Calculated properties

GGA-PBEsol run on CrTiZrN3 (chromium titanium zirconium nitride) (space group Imm2, orthorhombic), (001) in-plane biaxial strain of +1% finished: magnetization M = 0.36 μB per atom
LDA run on Sc2BiFeO6 (space group R3), +4.5% biaxial strain in the (11-20) plane finished: maximum site-projected spin moment = 4.056 μB